DFT results

Calculations on AgAuCu2In8 (P422) with DFT-PBE (remark: doubtful: it includes the strain energy of another functional's geometry) yield a formation energy of -0.01 eV/atom.
Calculations on PbCuSe2 (P4/mmm) with MACE-MPA-0 (machine-learned potential) yield a formation energy of -0.08 eV/atom.
Calculations on Sb2V2P3Cl3 (Pmm2) with SevenNet-l3i5 (machine-learned potential) yield a formation energy of -0.27 eV/atom.
Calculations on Al2B2N3P (Pmm2) with DFT (LDA) yield a formation energy of -0.80 eV/atom.